According to r2SCAN, ZnGa2O4 spinel has a Fröhlich coupling α of the electrons of 1.14, a binding of the electrons' large polaron of 89.5 meV, a Fröhlich coupling α of the holes of 3.39, a binding of the holes' large polaron of 276.0 meV, an electronic permittivity behind the polarons of 3.85 and a static permittivity behind the polarons of 10.5.
According to r2SCAN, from the optical spectrum, SrCdIn in Pnma, No. 62 has a plasma energy of the free electrons of 3.41 eV.
At the r2SCAN+rVV10, averaged at 300 K level, KAcSiSe4 in P2_1, No. 4 shows a mean hole mass of 0.64 mₑ.
According to r2SCAN, La3Bi in Pm-3m, No. 221 has a density of 7.98 g/cm³, an energy above competing phases of 80 meV/atom, a cohesive energy of 4.13 eV/atom and a states at Fermi level of 1.23 per eV per atom.